DFT results

Q: What does LC-ωPBE give for a •Si≡O_3 centre near the Si(001)/SiO2 interface (model 2) (2.6 Å into the amorphous SiO2 from interface 1, total charge 0, reaction: Si• + H2O → Si-OH + H) (remark: one path at one site in one model; not checked against measurements)?
A: The EIS relative to neutral DB + H2O(g) is -0.10 eV, the ETS relative to neutral DB + H2O(g) is 0.91 eV and the FS energy referenced to the separated reactants, neutral dangling bond and gas-phase H2O is -0.56 eV.